- Ti$_{2}$CSn MAX phase, +1.6% biaxial strain parallel to (0001): r2SCAN volume per atom 15 Å³/atom
- SrSc$_{2}$ZrO$_{6}$ [P4/mmm, No. 123], at 3 GPa: PBEsol volume per atom 12 Å³/atom
- Cs2FCl [R-3m]: PBE volume per atom 36 Å³/atom
- HgZnSe$_{2}$ [P3m1, No. 156], at 1 GPa: Stillinger-Weber (force field) volume per atom 25 Å³/atom